Simulation summary

DFT-r2SCAN gives Mo-site Pb in scheelite-type MoBaO₄ (site fraction 1/4) a net spin magnetisation per cell of 2 μ_B and a maximum site-projected spin moment of 0.884 μ_B.
DFT-PBEsol predicts that a neutral In vacancy defect (site 1 of 2) in AlGa₅In₂P₈ [P3m1, no. 156] (48 atoms per supercell) (remark: doubtful) has a net spin magnetisation per cell of 0.441 μ_B and a maximum site-projected spin moment of 0.075 μ_B.
r2SCAN+D3(BJ) gives Se-site Sb in Hg₂CdS₂Se [C2, no. 5] (site fraction 1/4) a net spin magnetisation per cell of 1 μ_B and a maximum site-projected spin moment of 0.309 μ_B.
MS-PBEl predicts that O-site N (site 1 of 4) in Zn₆CdO₇ [C2, no. 5] (N doping level: 7.14%) has a net spin magnetisation per cell of 1 μ_B and a maximum site-projected spin moment of 0.453 μ_B.
DFT-r2SCAN predicts that Ba-site Y in BaRb₂O₂ [C2/m, no. 12] (site fraction 1/7) (remark: doubtful) has a net spin magnetisation per cell of 0.000 μ_B and a maximum site-projected spin moment of 0.002 μ_B.
DFT-PBEsol predicts that Pd-site Fe in CsCl-type InPd (Fe doping level: 6.25%) (remark: doubtful) has a net spin magnetisation per cell of 2.465 μ_B.
r2SCAN+D3(BJ)-ATM predicts that Zr substituting for I (site 2 of 4) in NaAuI4O12 [P1] (1 in 8) has a net spin magnetisation per cell of 1 μ_B and a maximum site-projected spin moment of 0.287 μ_B.
DFT-PBEsol predicts that a neutral Fr vacancy defect (6-fold site) in IrFr₄O₄ [C2/m, no. 12] (36 atoms per supercell) (remark: not the ground state; doubtful) has a net spin magnetisation per cell of 11 μ_B.